Simulation summary

We ran HSE on a neutral v_Ni center in Zn2CuNiPt2Ti2 (space group P-4m2, tetragonal) (32-atom cell, from the pure elements) (remark: doubtful: it includes the strain energy of another functional's geometry) and found that its defect formation energy is 0.50 eV.

When a neutral v_Ga center in Sn2GaCuO6 (space group R3, rhombohedral) (40-atom cell, from the pure elements) is calculated with r²SCAN (remark: doubtful: a missing or small moment may come from starting with too little spin, or none), the defect formation energy is 3.97 eV.

When a neutral v_Si center in ZnSiO3 (space group Pnma, orthorhombic) (40-atom cell, from the pure elements) is calculated with GGA-PBEsol (remark: doubtful: the cells may differ in a second way, such as a distortion that only some of them made, so their differences needn't come from the stated change), the defect formation energy is 11.99 eV.

When a neutral Mo vacancy in Ta2WMo (space group F-43m) (32-atom cell, from the pure elements) is calculated with rSCAN (remark: doubtful: it includes the strain energy of another functional's geometry), the defect formation energy is 4.55 eV.

When a neutral v_Co center in filled skutterudite SnCo4Sb12 (34-atom cell, from the pure elements) is calculated with GGA-PBEsol (remark: doubtful), the defect formation energy is 1.62 eV.

When a neutral H_i center in BiNa2Cs (space group R-3m, rhombohedral) (32-atom cell, from the pure elements) is calculated with r²SCAN, the defect formation energy is 0.85 eV.

When a neutral Sc_Mg center in Sc2La5Mg (space group I4mm, tetragonal) (32-atom cell, from the pure elements) is calculated with MACE-MPA-0 (machine-learned potential) (remark: doubtful: it relaxed to a cell whose proportions differ from the given one's by over 8%), the defect formation energy is 0.12 eV.

When a neutral v_S center in Mo2SSe2Te (space group P3m1, trigonal) (24-atom cell, from the pure elements) is calculated with DFT-LDA (remark: doubtful: it includes the strain energy of another functional's geometry), the defect formation energy is 3.85 eV.

We ran PET-OMat-S (machine-learned potential) on a neutral Pd vacancy in LaPdAgSn2 (space group P4/nmm) (30-atom cell, from the pure elements) and found that its defect formation energy is 1.33 eV.

We ran GGA-PBEsol on a neutral v_Se center in Pd3YSe4 (space group Pm-3n, cubic) (32-atom cell, from the pure elements) and found that its defect formation energy is 2.44 eV.

We ran PET-OMat-S (machine-learned potential) on a neutral Y_i center in ZrY2O5 (space group C2/c, monoclinic) (32-atom cell, from the pure elements) and found that its defect formation energy is 3.36 eV.

We ran r2SCAN+SOC on a neutral H interstitial in Ba6GaSb2 (space group P31m) (27-atom cell, from the pure elements) and found that its defect formation energy is -1.00 eV.

When a neutral O_i center in Ni4Pd4Pt (space group I4/mmm, tetragonal) (27-atom cell, from the pure elements) is calculated with DFT-LDA (remark: doubtful: it includes the strain energy of another functional's geometry), the defect formation energy is -0.73 eV.

When a neutral Hf-on-Zr antisite in Hf3ZrNb2N6 (space group P-6m2) (48-atom cell, from the pure elements) is calculated with SevenNet-l3i5 (machine-learned potential), the defect formation energy is -0.22 eV.

We ran r²SCAN on a neutral v_Al center (site 4 of 4) in Al9Hf2Sc (space group P4/mmm, tetragonal) (24-atom cell, from the pure elements) and found that its defect formation energy is 1.44 eV.

We ran r2SCAN+D3(BJ) on a neutral v_Se center (next to 2 Al and 1 Sb) in AlSbSe4 (space group C2/m, monoclinic) (36-atom cell, from the pure elements) (remark: doubtful: it includes the strain energy of another functional's geometry) and found that its defect formation energy is 0.06 eV.